DFT results

an independent-particle absorption spectrum (r2SCAN, shifted to HSE06's gap) gives CaLa2Te4 (space group I-42d) (gap: HSE06, wavelength: 589, thickness: 500) a calculated absorption onset relative to the band gap of 0.22 eV, an index of refraction n for 589 nm light of 3.69 and a birefringence (λ = 589 nm) of 0.052.